DFT results

With LAK on r2SCAN geometries, we obtain for an O atom (bonded to 1 In and 3 Zn at 1.95 to 2.12 Å) in InGaZnO₄ quenched into the amorphous state at 270 K ps⁻¹ (defect-free, quenched sample 7) (remark: such values missed their lab check; a learned potential made the glass) a quadrupole coupling C_Q of ¹⁷O of 3.51 MHz.